{"formula": "MnRh2O4", "sg": "Fd-3m", "xc": "DFT-PBEsol", "maximum spin magnetic moment on a single atom [Bohr magnetons]": 4.161}